First-principles data

DFT-r2SCAN run on A15 Mo₃Pt finished: lattice constant a = 4.990 Å [measured: a = 4.989 Å (A15)]
DFT-r2SCAN run on L12 VCo₃, Pd-on-vanadium substitution, 1 in 8 finished: lattice constant a = 3.488 Å, mean distance from the doped site to its 12 nearest neighbours = 2.501 Å, change in volume per atom = 1.034 %
DFT-PBEsol run on Zr2MoB6 (space group P6/mmm), Ti substituting for Zr, 1 in 12 finished: lattice constant a = 5.359 Å, lattice constant c = 3.427 Å, mean distance from the doped site to its 12 nearest neighbours = 2.448 Å, change in volume per atom = -0.870 %
DFT-r2SCAN run on CuPS₃ (space group P4₂/mnm), Sb-on-P substitution, 1 in 8 finished: lattice constant a = 5.333 Å, lattice constant c = 15.11 Å, mean distance from the doped site to its 4 nearest neighbours = 2.376 Å, change in volume per atom = 1.913 %